Simulation summary

At the r2SCAN ΔSCF on r2SCAN+rVV10 geometries level, a Cl atom (bonded to W, and to Al of the surface; one of 4 alike) of intact adsorbed WCl5 on clean NiAl(110) (at a coverage of 1.08/nm²) (remark: its lab check passed, but had no case like this; may include a change of magnetic state) shows a Cl 2p3/2 binding energy (referenced to the Fermi level, calibrated to one measured line) of 198.68 eV.

According to r2SCAN ΔSCF on r2SCAN+rVV10 geometries, a Cl atom (in Cl2Hf; bonded to Hf; one of 2 alike) of the adsorbed product of the step N-H* + N-HfCl3* → (N)2HfCl2* + HCl (earlier: HfCl4 binds at N-H and loses Cl as HCl) on β-Si3N4 (0001) with surface densities of 6.0 nm⁻² for NH2 and 6.0 nm⁻² for NH (at a coverage of 0.67/nm²) (remark: its lab check passed, but had no case like this; the product may have lower forms) has a Cl 2p3/2 core-level binding energy (CLBE, from the surface's pre-adsorption vacuum level, aligned to one measured peak) of 202.17 eV.

At the PBEsol ΔSCF on r2SCAN+rVV10 geometries level, a Cl atom (bonded to Al, and to Al of the surface; one of 2 alike) of intact adsorbed AlCl3 on bare Al(111) surface (at a coverage of 0.91/nm²) (remark: its lab check passed, but had no case like this) shows a Cl 2p3/2 binding energy (referenced to the Fermi level, calibrated to one measured line) of 199.24 eV.

At the RPBE ΔSCF on r2SCAN+rVV10 geometries level, a Cl atom (bonded to Ir of the surface) of reacted PCl3 (split into Cl2P (on Ir and O) and Cl (on Ir)) on (111) surface of iridium with 25% of its fcc hollows occupied by oxygen in a 2×2 superstructure (at a coverage of 0.98/nm²) (remark: its lab check passed, but had no case like this; other products may be lower) shows a Cl 2p3/2 binding energy (referenced to the Fermi level, calibrated to one measured line) of 197.01 eV.